DFT results

BGa3P3Sb (Amm2); PET-MAD-S 1.6 (machine-learned potential); bulk modulus: 84 GPa
As3SbSn2Zn2 (C2); HSE; formation energy: -0.2 eV/atom